First-principles data

gaseous Ru(C2H4)(CO)4, name: tetracarbonyl(ethylene)ruthenium by ωB97M-V//ωB97X-D3(BJ) (remark: not checked against measurements) => adiabatic electron affinity for forming the anion as weakly bound fragments 0.56 eV, anion VDE (anion is a weakly bound complex of fragments) 2.39 eV
gaseous SbMe2(NHtBu), name: (tert-butylamido)dimethylantimony by B2GP-PLYP-D3(BJ)//ωB97X-D3(BJ) (remark: not checked against measurements; the ion is at best metastable) => adiabatic EA -0.70 eV, vertical detachment energy of the anion 0.74 eV
gaseous Fe(iPr-amd)2, name: bis(N,N'-diisopropylacetamidinato)iron by ωB97M-V//ωB97X-D3(BJ) (remark: not checked against measurements; more diffuse functions might bind the anion more; the ion is at best metastable) => adiabatic EA -0.28 eV, vertical detachment energy of the anion 0.02 eV
gaseous Rh(vtms)(CO), name: carbonyl(vinyltrimethylsilane)rhodium by ωB97M-V//ωB97X-D3(BJ) (remark: not checked against measurements) => adiabatic EA 1.62 eV
gaseous NiCl(NCMe), name: (acetonitrile)chloronickel by ωB97M-V//ωB97X-D3(BJ) (remark: not checked against measurements) => adiabatic electron affinity (rearranged anion) 1.06 eV
gaseous Mo(EtCp)(CO)2, name: dicarbonyl(ethylcyclopentadienyl)molybdenum by B2GP-PLYP-D3(BJ)//ωB97X-D3(BJ) (remark: this method's mean absolute error is over its lab check's limit) => adiabatic EA 1.86 eV